Simulation summary

r2SCAN+U gives CsV<sub>3</sub>F<sub>9</sub> (space group P6/mmm, no. 191) a nearest neighbours (V–F) of 1.96 Å and a nearest neighbours (Cs–F) of 3.30 Å.
r²SCAN gives TlGeSbO6 (space group P-31c) an electron mass (in the ab plane) of 0.19 m_e and an electron mass (along c) of 0.18 m_e.
r²SCAN predicts that Na<sub>2</sub>HoIO<sub>6</sub> (space group P2<sub>1</sub>/c, no. 14) has a volume of 12 Å³/atom.
r²SCAN gives LuNiC2 (space group Amm2) a quadrupole coupling size (Ni) of 2.67 MHz, a highest NQR line (Ni) of 1.46 MHz, a field gradient Vzz (C) of -2.58 ×10²¹ V/m² and a field gradient's asymmetry (C) of 0.24.
r²SCAN gives ScFeNiAl (space group F-43m) an electrons per atom (filled shells, Al 3p) of 2.7 and a band centre from the Fermi level (filled shells, Al 3p) of -2.89 eV.
r²SCAN gives NdNi5Sn (space group No. 194) an energy of formation of -0.3 eV/atom.
r²SCAN predicts that Mn<sub>2</sub>FePt (space group I-4m2, no. 119) has a shear modulus of 79.2 GPa, a Young's modulus of 200 GPa, a Poisson ratio of 0.26, a density of 10.9 g/cm³, a hydrostatic bulk modulus of 139 GPa and a universal anisotropy index of 0.88.
r2SCAN+rVV10 gives C<sub>19</sub>H<sub>10</sub>ClNO<sub>4</sub> (space group Cc, no. 9) a volume of 10 Å³/atom.